Computed values

ωB97X-D3(BJ) gives gaseous O2 (name: oxygen) a O-O distance of 1.197 Å. rev-vdW-DF2 gives IrO(hfac)* on Ir(211) (hfac: hexafluoroacetylacetonate) a longest C-F bond length within the adsorbate of 1.36 Å. rev-vdW-DF2 predicts that *CHCCH → *CHCC + *H on the Co/Si-terminated CoSi2(110) facet has a C-H distance in the transition state (breaking bond) of 1.62 Å, a magnitude of the transition state's imaginary frequency (rigid slab) of 837 cm-1, a net Bader charge on the adsorbate in the transition state of -1.53 e and a zero-point correction to the forward barrier of -0.15 eV. HSE06+D3(BJ)//r2SCAN+rVV10 predicts that a single Cu adatom on Si(100)-(2×1), with one OH and one H on each dimer, and every OH on the same side of the row (before reaction with the surface) (remark: the same calculation in r2SCAN+rVV10 missed its lab check; an atom lies within the surface) has a binding energy against the free atom (positive if bound) of 1.83 eV. TASK on r2SCAN geometries gives P-substituted Si3Ge (P-4m2 host, 2.08% P occupancy of the Si sites, 7.5×10²⁰ dopants per cm³) (ordered alloy, periodic array of neutral dopants, site beside 4 Si, at the undoped r2SCAN lattice, site symmetry -42m, no spin-orbit coupling) (remark: not checked against measurements; another form is close in energy, and other methods may prefer it; the sampled k-points may miss some valleys) a Fermi level above the conduction band edge (undoped host with as many electrons in jellium) of 0.466 eV. r2SCAN+rVV10//rev-vdW-DF2 predicts that the reaction Ni(PF3)* → Ni* + PF3* on Ni/Si-terminated NiSi(111) (remark: the same calculation in rev-vdW-DF2 missed its lab check) has an activation barrier from the adsorbed reactant of 1.02 eV. rev-vdW-DF2 gives HI* + * → H* + I* on Si-terminated tetragonal WSi2(112), with * a surface site (remark: this method missed its lab check) an activation barrier from the adsorbed reactant of 0.00 eV and an energy of the transition state relative to the gas-phase reactant of -0.34 eV. one-shot HSE06 on r2SCAN+rVV10 orbitals and geometries predicts that an unsupported 5-cation-layer ZrO2 (-111) slab cleaved from the monoclinic P21/c phase (1 × (2 N replacing 3 O) per surface in a 44 Å² cell) (remark: not checked against measurements; the k-mesh can miss a band edge) has an electron affinity (from the bulk band edge, mean of both faces) of 1.68 eV. ωB97X-D3(BJ) gives the gas-phase reaction Hf(CH3)2Cp2 + SiF(OH)(OSiH3)2 → Hf(OSiF(OSiH3)2)(CH3)2Cp + CpH (second reactant: a molecular model of a silanol beside a fluoride; surface modeled: silica) a H-C distance (new bond in the second product) of 1.11 Å and a H-C Mayer bond order (new bond in the second product) of 0.92. ωB97M-V//ωB97X-D3(BJ) gives the electron-induced loss of a singly charged hydrogen cation from gas-phase CH2I leaving neutral CHI and 2 free electrons (remark: not checked against measurements; a ground state's spin is unsure) a thermochemical threshold energy at 0 K of 17.87 eV. rev-vdW-DF2 gives the dissociation step *CCHCHCCHC → *CCHCHC + *CHC on I/Rh(111) with 3.0 I atoms per nm² already on the surface (1.01 nm² surface supercell) a C-C distance in the transition state (breaking bond) of 2.21 Å, a magnitude of the transition state's imaginary frequency (rigid slab) of 232 cm-1, a net Bader charge on the adsorbate in the transition state of -0.93 e and a zero-point correction to the forward barrier of -0.12 eV. DD-RSH-CAM predicts that a substitutional B impurity at the Cd site in zinc-blende CdS (F-43m) has a distance from the B atom to its nearest neighbour, S (charge +1) of 2.01 Å and a displacement of the B atom from the lattice site (charge +1) of 0.02 Å. transition-state theory on r2SCAN+rVV10 predicts that the reaction SiH2Cl2(g) → SiH2Cl* + Cl* (dissociative adsorption) at the two atoms of one dimer (bare Si and bare Si) on Si(001)-(2×1):H with one Sn atom immediately below the reaction site, which is itself not part of the H coverage (surface cell area 2.36 nm²) (remark: this method missed its lab check on barriers) has a log10 of the rate of crossing the barrier in s⁻¹ (from the gas at 1 Torr, per free site, 400 °C) of 3.1, a log10 of the rate of crossing the barrier in s⁻¹ (from the gas at 1 Torr, per free site, 600 °C) of 2.7, a log10 of the rate of crossing the barrier in s⁻¹ (from the gas at 1 Torr, per free site, 800 °C) of 2.5, a log10 of the rate of crossing the barrier in s⁻¹ (from the gas at 1 Torr, per free site, 1000 °C) of 2.4, a log10 of the rate constant of crossing the barrier in s⁻¹ (from the adsorbed state, 400 °C) of 11.3 and a log10 of the rate constant of crossing the barrier in s⁻¹ (from the adsorbed state, 600 °C) of 11.4. r2SCAN ΔSCF on r2SCAN+rVV10 geometries predicts that a C atom (in a molecule with no bond to the surface; bonded to 2 C; one of 2 alike) of intact adsorbed 3-hexyne on amorphous SiO2 surface at a coverage of 4.1 OH per nm² (surface coverage 0.69 nm⁻²) (remark: not checked against measurements; one small patch, and a learned potential made the glass; the surface is metastable, as it has a lower form) has a core-level C 1s binding-energy shift (relative to C bonded to 2 C in gaseous hexyne) of 0.56 eV, an initial-state part of the C 1s shift (relative to C bonded to 2 C in gaseous hexyne) of 1.36 eV and a final-state (screening) part of the C 1s shift (relative to C bonded to 2 C in gaseous hexyne) of -0.80 eV. r2SCAN-D4//ωB97X-D3(BJ) gives the reactant complex of the gas-phase reaction HfI4 + Si(CH3)(OSiH3)3 → Hf(CH3)I3 + SiI(OSiH3)3 (singlet; second reactant: a molecular model of a methyl; surface modeled: a low-k organosilicate) (remark: not checked against measurements) an enthalpy at 298 K relative to the separated reactants of -11.9 kJ/mol. RPBE on r2SCAN+rVV10 geometries gives one Ru atom on free-standing monolayer h-BN with a divacancy (remark: the same calculation in r2SCAN+rVV10 missed its lab check) a binding energy (at its deepest site, against the free atom, positive if bound) of 7.56 eV and an energy relative to an adatom on the pristine sheet (at its deepest site) of -7.22 eV. r2SCAN meta-GGA predicts that an O vacancy plus 2 H near the a-SiO2/a-InGaZnO4 heterointerface, model 2 (within non-crystalline SiO2, 1.8 Å from interface no. 2) (remark: one site in one model; the passivant doesn't stay bonded at the defect; its depth differs with its charge; not checked against measurements) has a binding energy (positive if bound) relative to 2 free H atoms (Fermi level at the VBM of amorphous InGaZnO4) of 7.85 eV and a binding energy (positive if bound) relative to 2 free H atoms (Fermi level at mid-gap of amorphous InGaZnO4) of 6.34 eV. r2SCAN molecular dynamics predicts that a primary O recoil in Hf1 O2 (monoclinic baddeleyite structure, axes a < b < c, β = 99°, bonded to 3 Hf, 192-atom cell at 0 K, kicked along [-1 -0.35 0.36], 68° from pointing at a bonded neighbour, on a line that passes 0.8 Å from the Hf atom 3.5 Å ahead, one trajectory after a recoil of 35.7 eV) has a distance of the struck atom from its site (at 27.79 fs) of 3.18 Å, a distance of the struck atom from its site (at 41.91 fs) of 3.34 Å, a distance of the struck atom from its site (at 62.29 fs) of 3.40 Å, a distance of the struck atom from its site (at 93.77 fs) of 4.20 Å, a distance of the struck atom from its site (at 139.63 fs) of 3.67 Å and a distance of the struck atom from its site (at 211.29 fs) of 3.53 Å. HSE06 hybrid DFT gives CH_Se substitutional complex in monolayer 1T-PtSe2 without substrate (remark: a hybrid suits the metal reservoir poorly; not checked against measurements) a formation energy when neutral (from graphite, H2 gas and solid Se) of 3.36 eV. r2SCAN+rVV10 gives a chlorine adatom on copper (111) (remark: this method missed its lab check on barriers) a hopping diffusion barrier in the easiest direction of 0.085 eV. r2SCAN meta-GGA predicts that a Zn atom (bonded to 3 O; 3.89 Å from the defect) at an O vacancy (charge 0; the missing O was bonded to 1 In, 1 Ga and 1 Zn; nearest metals Ga at 1.5 Å, In at 1.9 Å, Zn at 2.5 Å, Ga at 3.4 Å and Zn at 3.5 Å) in amorphous In-Ga-Zn-O (In:Ga:Zn = 2:1:1) (remark: such values missed their lab check; a learned potential made the glass) has a quadrupole coupling C_Q of ⁶⁷Zn of 51.6 MHz and a field-gradient asymmetry η of 0.55. ωB97M-V//ωB97X-D3(BJ) gives ion-pair production in the gas phase (e + ZrFCl3 → ZrFCl2⁺ + Cl⁻ + e) (remark: not checked against measurements) a thermochemical threshold energy at 0 K of 9.24 eV. a collision-limit estimate on PBE0-D3(BJ) gives the gas-phase reaction WCl5(PH3) → WCl5 + PH3 (remark: not checked against measurements; spin-orbit coupling is treated only roughly) a log10 of an upper bound on the high-pressure rate constant in s⁻¹ (200 °C) of 8.9, a log10 of an upper bound on the high-pressure rate constant in s⁻¹ (300 °C) of 10.3 and a log10 of an upper bound on the high-pressure rate constant in s⁻¹ (400 °C) of 11.2. r2SCAN ΔSCF predicts that a Ga atom (neighbours O at 1.80, 1.84 and 1.91 Å; H at 1.59 Å; nearest metal Ga at 3.02 Å; 1.59 Å from the defect) at an O vacancy holding one H (charge -1; as H on metal; the missing O was bonded to 2 Ga and 2 Zn; nearest metals Zn at 1.3 Å, Zn at 1.6 Å, Ga at 2.3 Å, In at 2.8 Å and Ga at 3.2 Å) in melt-quenched amorphous InGaZnO4 (quench rate 3 K/ps) (remark: not checked against measurements; a learned potential made the glass; it may ionize in a larger cell; metals trap two of the electrons, and in HSE06 such forms are almost never as stable as charge +1; without the cell's charged background, about 0.2 eV higher per unit of positive charge) has a core-level Ga 2p binding-energy shift (relative to its element's mean in the defect-free film) of -0.34 eV.